Ir2 Mo5 Ti1 (space group No. 115) by HSE -> theoretical bandgap 0.00 eV
Hg3 Pb1 S4 (space group No. 215) by MS1 -> reciprocal of the direction-averaged inverse hole effective mass 1.447 m0
Bi3 Ga1 Hf2 (space group No. 115) by MS1 (remark: doubtful: it includes the strain energy of another functional's geometry) -> enthalpy of formation -0.22 eV/atom
ordered CaZnS<sub>1.25</sub>Se<sub>0.75</sub> (space group No. 156) by r²SCAN -> volume 26.1 Å^3/atom